Simulation summary

When OsY6I10 (space group P-1) is calculated with HSE06 hybrid DFT, the calculated lowest direct bandgap is 0.74 eV and the calculated E_g^SOC is 0.67 eV.

We ran r2SCAN+rVV10 on BiCaNa (space group Pnma) and found that its average volume per atom is 30 Å³/atom.

When Ca2TlNaS4 (space group Cmmm) is calculated with r2SCAN+rVV10, the formation energy is -1.6 eV/atom.

When Co2InSe4 (space group Pmn21) is calculated with r2SCAN meta-GGA, the total magnetic moment per atom is 0.0 μB per atom.

When InLi3K2Te4 (space group Ibam) is calculated with HSEsol, the calculated lowest direct bandgap is 2.48 eV, the calculated E_g^SOC is 2.21 eV, the density is 4.00 g cm⁻³ and the energy relative to competing phases is -8 meV atom⁻¹.

We ran r2SCAN meta-GGA on Ir2RuS4 (space group C2/m) and found that its calculated bandgap energy is 0.0 eV.

When CoNiRa2O6 (space group R-3m) is calculated with r2SCAN meta-GGA, the largest atom-resolved magnetic moment is 1.62 μB and the absolute spin polarisation at the Fermi level is 100 %.

We ran HSEsol on NaCa2InS4 (space group Cmmm) and found that its average volume per atom is 22 Å³/atom.